Simulation summary

PBEsol predicts that a (101) film of WSi2 (about 9 Å thick, with Ge for the outermost Si) has a mean distance to the nearest neighbour of 2.570 Å, a height between the outermost atoms of 7.992 Å and a distance from a replaced site to the nearest atom of the rest of the film of 2.628 Å. PBE+D3(BJ) predicts that a 2D sheet of HfSTe (C2/m, No. 12) (1L nanosheet) has a mean distance to the nearest neighbour of 2.654 Å, a height between the outermost atoms of 3.836 Å, a lattice constant a of 3.695 Å and a lattice constant b of 6.497 Å. PBEsol gives a (111)-cut slab of LiAl3 (~12 Å thick, outermost Al replaced by In) a mean distance to the nearest neighbour of 2.814 Å, a height between the outermost atoms of 9.785 Å and a distance from a replaced site to the nearest atom of the rest of the film of 2.835 Å. rev-vdW-DF2 predicts that a 2D sheet of rhombohedral GeSe (1L nanosheet) has a mean distance to the nearest neighbour of 2.556 Å, a height between the outermost atoms of 1.455 Å and a lattice constant a of 3.640 Å. PBE predicts that the L10 FePd (110) surface (9.6 Å thick layer) has a mean distance to the nearest neighbour of 2.615 Å, a distance between the film's outermost nuclei of 7.724 Å and a shortest distance between two atoms of 2.568 Å. PBE predicts that the Co2NiSi6 (101) surface (I4/mmm, No. 139) (7.4 Å thick layer) has a mean distance to the nearest neighbour of 2.305 Å, a distance between the film's outermost nuclei of 6.577 Å and a shortest distance between two atoms of 2.273 Å. PBEsol gives the InI (010) surface (Cmcm, No. 63) (18.7 Å thick layer) a mean distance to the nearest neighbour of 3.197 Å, a distance between the film's outermost nuclei of 16.11 Å and a shortest distance between two atoms of 3.168 Å. PBEsol gives the hcp Rh (10-11) surface (6.2 Å thick layer) a mean distance to the nearest neighbour of 2.620 Å, a distance between the film's outermost nuclei of 4.303 Å and a shortest distance between two atoms of 2.613 Å. PBE gives the PbSnSSe (11-20) surface (R3m, No. 160) (8.5 Å thick layer) a mean distance to the nearest neighbour of 2.720 Å, a distance between the film's outermost nuclei of 6.637 Å and a shortest distance between two atoms of 2.640 Å. r2SCAN predicts that the (100) surface of RuAl2 (I4/mmm) (9.4 Å film) has a mean distance to the nearest neighbour of 2.548 Å, a distance between the film's outermost nuclei of 7.736 Å and a shortest distance between two atoms of 2.473 Å. PBEsol gives the cubic SrF2 (110) surface (Fm-3m, No. 225) (6.1 Å thick layer) a mean distance to the nearest neighbour of 2.429 Å, a distance between the film's outermost nuclei of 4.001 Å and a shortest distance between two atoms of 2.394 Å. PBE gives the (100) surface of SnSiO4 (Pmn21) (4.5 Å film) (remark: doubtful: the cell's symmetry or starting geometry may have kept it from a lower structure) a mean distance to the nearest neighbour of 1.743 Å, a distance between the film's outermost nuclei of 4.718 Å and a shortest distance between two atoms of 1.549 Å.